Task: estimate the r2SCAN + SOC result for Lu6MoSb2 (P-62m, No. 189) (after r2SCAN structural relaxation) (remark: without dispersion, so weakly bound layers or chains may lie too far apart).
Answer: ballistic conductance per area (across the (0001) plane) 0.0516 ×10¹⁵ S/m², ballistic conductance per area (across the (10-10) plane) 0.0824 ×10¹⁵ S/m², ballistic conductance per area (across the (11-20) plane) 0.0838 ×10¹⁵ S/m² and ballistic conductance per area (across the (10-11) plane) 0.0613 ×10¹⁵ S/m²

Q: What does HSE06 give for L10 TiGa (after r2SCAN structural relaxation)?
A: The ballistic conductance per area (across the (001) plane) is 0.582 ×10¹⁵ S/m², the ballistic conductance per area (across the (100) plane) is 0.731 ×10¹⁵ S/m², the ballistic conductance per area (across the (110) plane) is 0.809 ×10¹⁵ S/m², the ballistic conductance per area (across the (101) plane) is 0.718 ×10¹⁵ S/m² and the ballistic conductance per area (across the (111) plane) is 0.797 ×10¹⁵ S/m².

Q: What does r2SCAN give for LiBaGe2 (Pnma, No. 62) (r2SCAN cell and atomic positions, with c > a > b)?
A: The ballistic conductance per area (across the (111) plane) is 0.217 ×10¹⁵ S/m².

Q: What does LAK give for Pd3Pb (Pm-3m, No. 221) (after r2SCAN structural relaxation)?
A: The ballistic conductance per area (across the (001) plane) is 0.134 ×10¹⁵ S/m², the ballistic conductance per area (across the (110) plane) is 0.141 ×10¹⁵ S/m² and the ballistic conductance per area (across the (111) plane) is 0.142 ×10¹⁵ S/m².

Task: estimate the r2SCAN result for Cu4Al (P213, No. 198) (after r2SCAN structural relaxation).
Answer: ballistic conductance per area (across the (001) plane) 0.419 ×10¹⁵ S/m², ballistic conductance per area (across the (110) plane) 0.417 ×10¹⁵ S/m² and ballistic conductance per area (across the (111) plane) 0.427 ×10¹⁵ S/m²

Task: estimate the HSE06 result for Hf2Ni3Si4 (Cmce, No. 64) (r2SCAN-optimized geometry with lattice parameters a < c < b).
Answer: ballistic conductance per area (across the (111) plane) 0.428 ×10¹⁵ S/m²

Q: What does LAK give for K4P3 (Cmcm) (r2SCAN structure, axes a < b < c) (remark: without dispersion, so weakly bound layers or chains may lie too far apart)?
A: The ballistic conductance per area (across the (111) plane) is 0.161 ×10¹⁵ S/m².

Task: estimate the r2SCAN result for CaRhIn4 (Pmma, No. 51) (r²SCAN geometry, b < c < a setting).
Answer: ballistic conductance per area (across the (111) plane) 0.292 ×10¹⁵ S/m²

Q: What does r2SCAN give for Sr2Rh5B4 (Fmmm) (r2SCAN structure, axes a < b < c)?
A: The ballistic conductance per area (across the (001) plane) is 0.372 ×10¹⁵ S/m², the ballistic conductance per area (across the (100) plane) is 0.404 ×10¹⁵ S/m², the ballistic conductance per area (across the (010) plane) is 0.355 ×10¹⁵ S/m², the ballistic conductance per area (across the (110) plane) is 0.403 ×10¹⁵ S/m², the ballistic conductance per area (across the (101) plane) is 0.397 ×10¹⁵ S/m² and the ballistic conductance per area (across the (011) plane) is 0.387 ×10¹⁵ S/m².

Q: What does HSE06 give for TaSn2 (Fddd, No. 70) (r2SCAN-optimized geometry with lattice parameters a < b < c)?
A: The ballistic conductance per area (across the (001) plane) is 0.330 ×10¹⁵ S/m², the ballistic conductance per area (across the (100) plane) is 0.396 ×10¹⁵ S/m², the ballistic conductance per area (across the (010) plane) is 0.438 ×10¹⁵ S/m², the ballistic conductance per area (across the (110) plane) is 0.413 ×10¹⁵ S/m², the ballistic conductance per area (across the (101) plane) is 0.390 ×10¹⁵ S/m² and the ballistic conductance per area (across the (011) plane) is 0.433 ×10¹⁵ S/m².

Task: estimate the r2SCAN result for Li (Im-3m) (r2SCAN structure).
Answer: ballistic conductance per area (across the (001) plane) 0.775 ×10¹⁵ S/m², ballistic conductance per area (across the (110) plane) 0.769 ×10¹⁵ S/m² and ballistic conductance per area (across the (111) plane) 0.792 ×10¹⁵ S/m²

Q: What does PBEsol give for TiRuSi (Ima2, No. 46) (relaxed using the r2SCAN functional, c the shortest axis and b the longest)?
A: The ballistic conductance per area (across the (001) plane) is 0.152 ×10¹⁵ S/m², the ballistic conductance per area (across the (100) plane) is 0.323 ×10¹⁵ S/m², the ballistic conductance per area (across the (010) plane) is 0.129 ×10¹⁵ S/m², the ballistic conductance per area (across the (110) plane) is 0.294 ×10¹⁵ S/m², the ballistic conductance per area (across the (101) plane) is 0.250 ×10¹⁵ S/m² and the ballistic conductance per area (across the (011) plane) is 0.157 ×10¹⁵ S/m².